Computed values

Q: What does r2SCAN molecular dynamics give for the recoil ejection of SiCl from the surface of Cl/Si(100)-(2×1) (two Cl per dimer, one on each atom) (T = 0 K, supercell area 1.18 nm², one trajectory following a 9.525 eV outward normal recoil of the whole SiCl species, with its Si atom 1.94 Å deeper than the topmost atom and 3 Si–Si bonds to the surface)?
A: The normal kinetic energy of SiCl at 9.72 fs is 8.56 eV, the normal kinetic energy of SiCl at 20.2 fs is 6.45 eV, the normal kinetic energy of SiCl at 33.86 fs is 3.97 eV, the normal kinetic energy of SiCl at 50.64 fs is 2.57 eV, the normal kinetic energy of SiCl at 69.3 fs is 1.84 eV and the normal kinetic energy of SiCl at 91.64 fs is 1.25 eV.